First-principles data

formula  space group  system  method  remark  calculated band-gap energy [eV]
triclinic C14H14N4O6  #2  uniaxially strained by +3% along [100]  PBEsol+D3(BJ)  -  1.90
YHfPt6  P4/mmm  -  HSE  -  0.00
orthorhombic Hf3NbO8  #65  uniaxially strained by +2% along [001]  HSE12s  doubtful: a missing or small moment may come from starting with too little spin, or none  0.00
orthorhombic RhCu2  #63  -  GGA-PBEsol  -  0.00
orthorhombic La4RuAg3  #25  -  r²SCAN  -  0.00
tetragonal La2Ru2SnSi  #99  -  OFR2  -  0.00
CoAl2SO8  Cmmm  +0.8% biaxial strain in the (001) plane  HSE  -  1.77
monoclinic Ga4S4SeTe  #12  at 6 GPa  HSE  -  0.00
trigonal TiZrSnSe6  #149  -  HSE  -  0.47
cubic LaFeO3  Pm-3m  -  HSE  doubtful  1.20
monoclinic Ni2Ag2Cu3Al3  #8  at 3 GPa  LDA  -  0.00
OsCl4  Cmmm  -  r2SCAN+rVV10  -  0.95